DFT results

* boron–vanadium neutral-atom pair in isolation, zero of energy at infinitely separated atoms, lowest electronic state obtained: scalar-relativistic r2SCAN (remark: not checked against measurements; r2SCAN's free V atom has a configuration that isn't the lowest in CCSD(T)) interaction energy (0.6 Å apart) 169.3 eV, interaction energy (0.7 Å apart) 95.54 eV, interaction energy (0.8 Å apart) 53.67 eV, interaction energy (0.9 Å apart) 30.44 eV, interaction energy (1 Å apart) 17.11 eV, interaction energy (1.1 Å apart) 9.452 eV
* gallium–bismuth neutral-atom pair in isolation, zero of energy at infinitely separated atoms, lowest electronic state obtained: scalar-relativistic ωB97M-V (remark: not checked against measurements; lacks spin-orbit coupling, which matters here) interaction energy (1.8 Å apart) 5.271 eV, interaction energy (2 Å apart) 1.411 eV, interaction energy (2.2 Å apart) -0.419 eV, interaction energy (2.4 Å apart) -1.199 eV
* hydrogen–magnesium neutral-atom pair in isolation, zero of energy at infinitely separated atoms, lowest electronic state obtained: scalar-relativistic r2SCAN (remark: not checked against measurements) interaction energy (0.6 Å apart) 28.98 eV, interaction energy (0.7 Å apart) 19.52 eV, interaction energy (0.8 Å apart) 12.86 eV, interaction energy (0.9 Å apart) 8.105 eV, interaction energy (1 Å apart) 4.744 eV, interaction energy (1.1 Å apart) 2.410 eV
* an isolated pair of neutral Se and Kr atoms, lowest electronic state found, relative to the separate atoms: scalar-relativistic ωB97M-V (remark: not checked against measurements) interaction energy (2.2 Å apart) 1.498 eV, interaction energy (2.4 Å apart) 1.052 eV, interaction energy (2.6 Å apart) 0.750 eV, interaction energy (2.8 Å apart) 0.353 eV, interaction energy (3 Å apart) 0.149 eV, interaction energy (3.25 Å apart) 0.033 eV